Computed values

HSE predicts that a vacant O site with 2 of the surrounding O atoms replaced by 2 N near the SiO2/InGaZnO4 interface (both amorphous, model 2) (at a depth of 6.6 Å in amorphous InGaZnO4 from interface 1) (remark: one site in one model; shallow levels aren't counted; involves a charge at which two N have bonded as N2 or its anion; the defect moves or rebonds away from this site; includes a wider rearrangement of the stack) has a thermodynamically stable charge state with EF at the valence band maximum of amorphous InGaZnO4 of 6 e.

TASK gives Cu_Ga with added H near the a-HfO2/a-InGaZnO4 interface (at a depth of 3.1 Å in amorphous InGaZnO4 from interface 1) (remark: one site in one model; shallow levels aren't counted) a thermodynamically stable charge state with EF at the valence band maximum of amorphous InGaZnO4 of 1 e and an equilibrium charge state at EF = EC in a-InGaZnO4 of 0.00 e.

TASK gives a vacant O site with NH introduced, near the interface of amorphous Al2O3 on amorphous InGaZnO4 (at a depth of 0.4 Å in amorphous Al2O3 from interface 2) (remark: one site in one model; shallow levels aren't counted; the passivant doesn't stay bonded at the defect; includes a wider rearrangement of the stack; a more oxidized form may be more stable; a charge that is stable in HSE06 wasn't tried in r2SCAN) a thermodynamically stable charge state with EF at the valence band maximum of amorphous InGaZnO4 of 6 e.